InGaZnO₄ (amorphous), O atom (bonded to 3 In and 1 Ga; 2.95 Å from the defect) at interstitial H (charge +1; as a hydroxyl; nearest metals Ga at 2.5 Å, In at 2.6 Å, In at 2.8 Å, Zn at 2.8 Å and Ga at 2.8 Å) by DFT (r2SCAN) (remark: such values missed their lab check; a learned potential made the glass; the sign means little, as η is near 1) -> quadrupole coupling C_Q of ¹⁷O -4.08 MHz, field-gradient asymmetry η 0.96